r²SCAN gives the point defect In_Zn in ordered ZnSe₀.₂₅S₀.₇₅ in P4̄3m (alloy with an ordered atomic arrangement) (remark: this charge state isn't settled) a Q_Bader(In), q = +1 of 1.32 e and a Q_Bader(In), q = -1 of 0.64 e.
r2SCAN+rVV10 gives a top In atom (originally bonded to 3 O and 3 F) carrying 2 NH2 (the surface has 2 F fewer) on In₂O₃(111) (bixbyite, Ia-3, fluorinated surface, 3.4 F/nm²) (lateral cell area of 1.78 nm²) an In Bader charge of 1.92 e, a summed ligand Bader charge of -1.05 e, a Δz of the In atom (positive outward) of 0.18 Å, a shortest indium–surface bond length of 2.15 Å and a number of remaining In–surface bonds of 4.
r²SCAN predicts that the point defect In_Ta in Aurivillius-phase SrBi₂Ta₂O₉ in Cmc2₁ (remark: this charge state isn't settled) has a Q_Bader(In), q = -2 of 2.02 e.